tetragonal V4Cr [I4/m] by r2SCAN meta-GGA → elastic stiffness coefficient c33 320.1 GPa, elastic stiffness coefficient c44 12.06 GPa, Voigt-Reuss-Hill Poisson ratio ν_VRH 0.424, longitudinal wave velocity of the polycrystalline aggregate 6.155 km/s, transverse sound velocity v_t of the polycrystalline aggregate 2.237 km/s, θ_D^el 323.2 K
hexagonal Hf3ZrV2N6 [P-6m2] by DFT (PBEsol) → elastic stiffness coefficient c33 569.6 GPa, elastic stiffness coefficient c44 107.0 GPa, Voigt-Reuss-Hill Poisson ratio ν_VRH 0.282, longitudinal wave velocity of the polycrystalline aggregate 6.657 km/s, transverse sound velocity v_t of the polycrystalline aggregate 3.668 km/s, θ_D^el 556.2 K
Sc4RuIr3 [I4/mmm] by DFT (PBEsol) → elastic stiffness coefficient c33 293.0 GPa, elastic stiffness coefficient c44 83.88 GPa, Voigt-Reuss-Hill Poisson ratio ν_VRH 0.295, longitudinal wave velocity of the polycrystalline aggregate 5.128 km/s, transverse sound velocity v_t of the polycrystalline aggregate 2.764 km/s, θ_D^el 364.0 K
2H-AuAlO2 [P63/mmc] by r2SCAN meta-GGA → elastic stiffness coefficient c33 516.9 GPa, elastic stiffness coefficient c44 34.98 GPa, Voigt-Reuss-Hill Poisson ratio ν_VRH 0.324, longitudinal wave velocity of the polycrystalline aggregate 5.613 km/s, transverse sound velocity v_t of the polycrystalline aggregate 2.866 km/s, θ_D^el 428.3 K
rhombohedral Ca2AuN [R3m] by DFT (PBEsol) → elastic stiffness coefficient c33 114.9 GPa, elastic stiffness coefficient c44 31.10 GPa, Voigt-Reuss-Hill Poisson ratio ν_VRH 0.283, longitudinal wave velocity of the polycrystalline aggregate 4.092 km/s, transverse sound velocity v_t of the polycrystalline aggregate 2.250 km/s, θ_D^el 277.5 K
trigonal CsLiGeF6 [P312] by optB88-vdW → elastic stiffness coefficient c33 57.54 GPa, elastic stiffness coefficient c44 16.65 GPa, Voigt-Reuss-Hill Poisson ratio ν_VRH 0.315, longitudinal wave velocity of the polycrystalline aggregate 3.803 km/s, transverse sound velocity v_t of the polycrystalline aggregate 1.976 km/s, θ_D^el 257.2 K
Al3Co2 [P-3m1] by AM05 → elastic stiffness coefficient c33 314.9 GPa, elastic stiffness coefficient c44 83.30 GPa, Voigt-Reuss-Hill Poisson ratio ν_VRH 0.258, longitudinal wave velocity of the polycrystalline aggregate 7.291 km/s, transverse sound velocity v_t of the polycrystalline aggregate 4.163 km/s, θ_D^el 580.2 K
hexagonal Ti4AlSiC2 [P-6m2] by DFT (PBEsol) → elastic stiffness coefficient c33 306.9 GPa, elastic stiffness coefficient c44 134.2 GPa, Voigt-Reuss-Hill Poisson ratio ν_VRH 0.190, longitudinal wave velocity of the polycrystalline aggregate 8.710 km/s, transverse sound velocity v_t of the polycrystalline aggregate 5.391 km/s, θ_D^el 750.8 K